A Zn atom (bonded to 4 O; to 5 O without the defect; 2.31 Å from the defect) at an O vacancy with one H 2.2 Å away (charge -1; as H on metal; the missing O was bonded to 1 In, 1 Ga and 2 Zn; the metals nearest to the vacant site are Ga at 1.7 Å, Zn at 1.8 Å, Zn at 2.3 Å, In at 2.4 Å and Zn at 2.9 Å) in amorphous InGaZnO4 (cooled at 3 K/ps) was studied in LAK on r2SCAN geometries (remark: such values missed their lab check; a learned potential made the glass; metals trap two of the electrons, and in HSE06 such forms are almost never as stable as charge +1), where its quadrupole coupling C_Q of ⁶⁷Zn equals 22.5 MHz.